V3S4Se2 (P-3m1), +0.5% uniaxial strain along [11-20] by LDA (remark: doubtful) -> net magnetization 0.00 μB/atom
CsCeO2 (P4/mmm), -1% [001] uniaxial strain by PBE -> net magnetization 0.21 μB/atom
MnFeCo3Ni3 (P4mm), +1% [110] uniaxial strain by PBEsol -> net magnetization 1.35 μB/atom
Ti2CoCu (P4/mmm), (100) biaxial strain, ε = +1% by PBEsol -> net magnetization 0.10 μB/atom
Na4CoO3 (Cc) by r2SCAN -> net magnetization 0.00 μB/atom
wurtzite MnTe (P63mc), at 3 GPa by HSE06 -> net magnetization 2.50 μB/atom
Nd2CuO4 (I4/mmm), +0.75% biaxial strain in the (001) plane by r2SCAN -> net magnetization 0.82 μB/atom
H2NiO2 (P3m1) by LDA (remark: not the ground state) -> net magnetization 0.40 μB/atom
CuTlF4 (R-3m) by PBE+U -> net magnetization 0.11 μB/atom
RbMnTlF6 (Imma) by PBE+U -> net magnetization 0.00 μB/atom
Cu4O3 (I4_1/amd) by r2SCAN -> net magnetization 0.26 μB/atom
MnTlNiO4 (Imma) by PBE+U -> net magnetization 0.28 μB/atom
Fe3Co2Pt (P-3m1) by PBEsol -> net magnetization 2.10 μB/atom
Sr2ZrRuO6 (I4/m) by WC -> net magnetization 0.20 μB/atom
MoSn3S8 (R-3m), -3.6% biaxial strain in the (11-20) plane by r2SCAN+rVV10 -> net magnetization 0.17 μB/atom
NaV6Au2O12 (P-3) by r2SCAN -> net magnetization 0.43 μB/atom